Calculated properties

SnCu2Te3 (Cc) | r2SCAN+rVV10 | G-modulus: 23 GPa | Young's modulus: 61 GPa
ZnCuCaGe2 (I-4m2) | r2SCAN | G-modulus: 47 GPa | Young's modulus: 117 GPa
MgAl(HPO4)(PO4)·2H2O (P21) | r2SCAN | G-modulus: 33 GPa | Young's modulus: 79 GPa
ScHgCsTe3 (Cmcm) | r2SCAN | G-modulus: 14 GPa | Young's modulus: 34 GPa
MgGa2SnN4 (I-4) | r2SCAN | G-modulus: 85 GPa | Young's modulus: 218 GPa
Bi8Te3 (R-3m) | r2SCAN+D4 | G-modulus: 18 GPa | Young's modulus: 45 GPa
Ga16Pd7Sc6 (Fm-3m) | r2SCAN | G-modulus: 38 GPa | Young's modulus: 104 GPa
Zr5Se8 (C2/m) | r2SCAN | G-modulus: 37 GPa | Young's modulus: 92 GPa
NiZnAs2O7 (P21/c) | r2SCAN+U | G-modulus: 44 GPa | Young's modulus: 118 GPa
Zr2PSe2 (R-3m) | r2SCAN+rVV10 | G-modulus: 32 GPa | Young's modulus: 79 GPa
chalcopyrite CdSiSb2 | r2SCAN+rVV10 | G-modulus: 26 GPa | Young's modulus: 67 GPa
SmTlS2 (R-3m) | r2SCAN+rVV10 | G-modulus: 28 GPa | Young's modulus: 72 GPa
nitratine (NaNO3) | r2SCAN | G-modulus: 16 GPa | Young's modulus: 41 GPa [expt.: shear modulus = 12 GPa (nitratine, single crystal, 298 K, isotropic average)]
SC16 GaAs | r2SCAN+rVV10 | G-modulus: 53 GPa | Young's modulus: 127 GPa [expt.: GaAs (F-43m): shear modulus = 46.6 GPa, Young's modulus = 116 GPa]
GeSi2Se6 (C2/c) | r2SCAN+rVV10 | G-modulus: 18 GPa | Young's modulus: 43 GPa
NaTiO(AsO4) (P21/c) | r2SCAN+rVV10 | G-modulus: 51 GPa | Young's modulus: 130 GPa